First-principles data

Crystal, Case, Functional, Remark, Result
cyclo[C(CHCH3)CHCH(O)CHCHCH] adsorbed on Mo(111), -, rev-vdW-DF2, this method missed its lab check, "formation energy (gas-phase references: CH4, H2O, H2) 5.38 eV"
Ru(C6H6) on Al-terminated RuAl(100), -, RPBE//rev-vdW-DF2, the same calculation in rev-vdW-DF2 missed its lab check, "formation energy relative to Ru(s), CH4(g) and H2(g) 6.81 eV"
N occupying the oxygen site in underdense a-InGaZnO4 (ρ = 5.24 g cm⁻³), "E_F at the CB minimum, chemical potentials set to half the N2 and O2 energies, oxygen site previously 1.83 Å from Ga, 1.98 Å from Zn and 2.05 Å from In", DFT-HSE06, "a learned potential made the glass; not checked against measurements, and a related check on crystals missed; one site in one model", energy of formation for charge state +1 6.52 eV; energy of formation for charge state -1 3.67 eV
Ti(N(CH3)2)Cp adsorbed on Si/Ti-terminated C54-TiSi2(131) (axes a < b < c), -, RPBE//rev-vdW-DF2, the same calculation in rev-vdW-DF2 missed its lab check, "E_form using solid Ti and CH4, NH3 and H2 gases as references 5.90 eV"
Rh self-adatom on fcc Rh(100), bulk-terminated surface, DFT-r2SCAN, not checked against measurements; may include the magnetism of the slab's underside; uses lower magnetic states in which it wasn't relaxed, E_f (relative to bulk) 0.73 eV
SiH3 adsorbed on Si-terminated Mo3Si(110), -, optB88-vdW//rev-vdW-DF2, the same calculation in rev-vdW-DF2 missed its lab check, energy of formation from SiH4(g) and H2(g) -0.98 eV
molecule of O2 occupying an interstice in an amorphous oxide of In and Ga in the atomic ratio 1:2, "E_F = E_CBM, with respect to O2(g), site bordering a void, geometry at charge 0: spin-triplet O2, both O atoms without metal bonds", DFT-r2SCAN, "a learned potential made the glass; not checked against measurements, and a related check on crystals missed; without dispersion; one site in one model", energy of formation for charge state 0 1.31 eV; energy of formation for charge state -1 0.40 eV; energy of formation for charge state -2 -0.13 eV
V_O defect in the interface region of a-Al2O3 on a-In3GaZn2O8, "at a depth of 3.2 Å in amorphous Al2O3 from interface 1, 3-fold coordinated by Al, E_F = E_VBM of a-In3GaZn2O8, relative to molecular O2", DFT-r2SCAN, one site in one model; not converged with the cell's size; a lower structure may be missing; not checked against measurements, formation energy for a defect charge of +2 0.46 eV